Computed values

At the PBEsol level, MgGa2Te2Se2 (C2, No. 5) shows an aggregate shear-wave velocity V_S of 1.884 km s⁻¹, a θ_D from the mean sound velocity of 205.2 K and a harmonic mean of the directional hole effective masses of 0.264 mₑ.
According to SCAN+rVV10, Ba2Ag2Bi2SeS5 (Pm, No. 6) (remark: doubtful) has a harmonic mean of the directional hole effective masses of 1.647 mₑ.
At the DD-r2SCANH level, Na3La2AcTe6 (C2/m, No. 12) shows a calculated band-gap energy of 2.64 eV.
According to HSE12s, 2H delafossite AuAlO2 has a calculated E_g^dir of 2.896 eV.
According to HSE06, Cu2MgSiO4 (C2/m, No. 12) has a CBM effective mass of 0.53 mₑ.
According to r2SCAN, Ge5S4Se (R-3m) has a lowest optical phonon frequency at Γ (imaginary shown as negative) of -143.5 cm^-1.
At the PET-OMAD-S (machine-learned potential) level, MgZn5S3Te3 (P3m1, No. 156) shows a lowest optical phonon frequency at Γ (imaginary shown as negative) of 27.09 cm^-1, an average κ_L at room temperature of 5.744 W/m-K, an in-plane (⊥ c) lattice thermal conductivity at room temperature of 6.470 W/m-K, a phonon thermal conductivity along the c-axis at room temperature of 4.291 W/m-K and a Tr(κ_L)/3 at room temperature with zero isotopic mass variance of 5.954 W/m-K.
At the HSE06 level, Sc3RuCu2 (P4/mmm) shows a calculated band-gap energy of 0.00 eV.
According to SevenNet-l3i5 (machine-learned potential), MgYPdRh (F-43m, No. 216) has a bulk modulus B of 102 GPa.
At the r2SCAN+D3(BJ) level, NaLi2AcP2 (P-3m1, No. 164) (-4.5% biaxial strain in the (0001) plane) (remark: doubtful) shows an ε_s of 21.2.
At the HSE06 level, Mg6IrAg2 (P-3m1, No. 164) (on the lattice of Mg6IrRh2) shows a density of states within about 0.2 eV of the Fermi energy of 0.301 states/eV per atom.
According to SCAN, In4P2NSb (Pmm2, No. 25) (remark: doubtful: it includes the strain energy of another functional's geometry) has a mixing enthalpy with respect to Pmm2 In4N3Sb and Pmm2 In4P3Sb of 33.90 meV atom⁻¹.